First-principles data

rVV10 predicts that InSbTe3 (Pnma) (remark: doubtful: the gap is so narrow that the bands may be inverted) has a hole conductivity effective mass (directional harmonic mean) of 0.327 mₑ. DFT (PBEsol) gives lanthanum lutetium oxide (P6_3/mmc) a hole conductivity effective mass (directional harmonic mean) of 2.578 mₑ, a G_VRH of 60.18 GPa, an E_Hill of 157.8 GPa, an elastic stiffness c11 of 230.0 GPa and an elastic stiffness c12 of 123.5 GPa.